shorted capacitor of tetragonal (P4mm) BaTiO3 (001) on SrO-ended SrRuO3(001) and under TiN(001), 17 cation planes thick, ending in TiO2, cubic perovskite SrRuO3 and rock-salt TiN strained to fit the film, abrupt single-domain model, polarized away from the top interface, reached by spontaneous reversal from the opposite polarity, planes counted from the interface that the polarization points away from by r²SCAN+rVV10 (remark: not checked against measurements; the top electrode is strained by up to 6.1%) -> g(EF) for cation layer 13 0.0022 per eV per cation, g(EF) for cation layer 14 4.3e-05 per eV per cation, g(EF) for cation layer 15 0.0041 per eV per cation, g(EF) for cation layer 16 0.0015 per eV per cation, g(EF) for cation layer 17 0.074 per eV per cation
a shorted capacitor of tetragonal (P4mm) KNbO3 (001) between NbO2-ended SrNbO3(001) electrodes, 17 cation planes thick, ending in KO, cubic perovskite SrNbO3 strained to fit the film, started as one domain, polarity named as it started, planes counted from the interface that the polarization points away from by r²SCAN+rVV10 (remark: not checked against measurements; the film split into two opposed domains, so its polarization and field are only means) -> g(EF) for cation layer 13 0.0087 per eV per cation, g(EF) for cation layer 14 0.54 per eV per cation, g(EF) for cation layer 15 0.0066 per eV per cation, g(EF) for cation layer 16 0.51 per eV per cation, g(EF) for cation layer 17 0.0037 per eV per cation
t-PbZr0.5Ti0.5O3(001) (space group P4mm) between Rh-terminated RhAl(001) electrodes in short circuit, 16 cation planes thick, ending in (Zr,Ti)O2 below and PbO above, ordered alloy, CsCl-type RhAl strained to fit the film, abrupt single-domain model, polarized away from the top interface, planes counted from the interface that the polarization points away from by r²SCAN+rVV10 (remark: not checked against measurements; the electrode is strained by up to 5.2%) -> g(EF) for cation layer 13 0.00038 per eV per cation, g(EF) for cation layer 14 0.0089 per eV per cation, g(EF) for cation layer 15 0.010 per eV per cation, g(EF) for cation layer 16 0.16 per eV per cation